| Formula | Space group | System | Functional | Result |
|---|---|---|---|---|
| Ge2MgO7Sr2 melilite(001) surface | - | terminated by 2 Sr, with 2 O beneath | r2SCAN | filled surface states above valence top 0.15 eV; tensile surface stress averaged over directions -1.4 N/m |
| rhombohedral Cl12NiSc7(31-42) surface | R-3 | Sc-terminated, with NiSc5Cl12 beneath | r2SCAN | filled surface states above valence top 0.14 eV; tensile surface stress averaged over directions 0.5 N/m |
| orthorhombic gadolinium scandium oxide(100) surface | - | terminated by 2 O, with GdO beneath | r2SCAN | filled surface states above valence top 0.34 eV; empty surface states below conduction bottom 0.50 eV; tensile surface stress averaged over directions 0.7 N/m |
| Na2MgCl4 | Pbam | (100) surface, ending in Cl over Cl and Na | r2SCAN | filled surface states above valence top 0.75 eV; empty surface states below conduction bottom 0.31 eV; tensile surface stress averaged over directions -0.1 N/m |
| InSbS3 | Pnma | (102) surface, ending in S over InSbS | r2SCAN+rVV10 | filled surface states above valence top 0.11 eV; empty surface states below conduction bottom 0.15 eV; tensile surface stress averaged over directions 0.2 N/m |
| tetragonal BaHf2O6Sr(101) surface | I-42m | terminated by a half layer of BaO, with O beneath | r2SCAN | filled surface states above valence top 0.51 eV; tensile surface stress averaged over directions -0.1 N/m |
| trigonal lanthanum oxyselenide(10-10) surface | P-3m1 | terminated by a half layer of Se, with LaO beneath | r2SCAN | filled surface states above valence top 0.27 eV; tensile surface stress averaged over directions -0.2 N/m |
| tetragonal AgBaFSe(101) surface | P4/nmm | Ba-terminated, with AgF beneath | r2SCAN | filled surface states above valence top 0.20 eV; tensile surface stress averaged over directions -0.1 N/m |
| trirutile cobalt(II) tantalate(110) surface | - | terminated by 2 O, with O beneath | r2SCAN+U | filled surface states above valence top 0.71 eV; tensile surface stress averaged over directions 0.6 N/m |
| MnCrO4 | Cmcm | (110) surface, ending in O over Cr and 2 O | r2SCAN+U | filled surface states above valence top 0.42 eV; tensile surface stress averaged over directions 0.3 N/m |
| monoclinic SSe2Zr(10-1) surface | P21/m | S-terminated, with 2 Se beneath | r2SCAN+rVV10 | filled surface states above valence top 0.20 eV; tensile surface stress averaged over directions 0.0 N/m |
| orthorhombic tellurium(VI) oxide(100) surface | Pnna | terminated by 2 O, with O beneath | r2SCAN | filled surface states above valence top 0.58 eV; tensile surface stress averaged over directions -0.7 N/m |